Simulation summary

At the optB88-vdW level, Cu2SbBr (P3m1, no. 156) shows a density of states within about 0.4 eV of the Fermi level of 0.419 states/eV per atom.